Calculated properties

compound; symmetry; functional; result
SrAcPt2; Amm2; r2SCAN meta-GGA; "electric field gradient Vzz at Sr -1.45 ×10²¹ V/m²; Sr-site field-gradient asymmetry parameter 0.35; magnitude of the Sr quadrupole coupling constant 10.7 MHz; highest ν_NQR(Sr) 1.77 MHz; electric field gradient Vzz at Ac 5.08 ×10²¹ V/m²; Ac-site field-gradient asymmetry parameter 0.84"
hexagonal LiAuSn; P6₃/mmc, #194; r2SCAN meta-GGA; "unscreened plasma energy of the conduction electrons 6.49 eV; minimum unscreened plasma energy over polarizations 5.65 eV; plasmonic figure of merit −ε′/ε″ at 633 nm 0.40; solar absorptance of an opaque sample 30 %; T_lum (film thickness 10 nm) 20 %; average imaginary part of the interband relative permittivity (800–2500 nm) 29"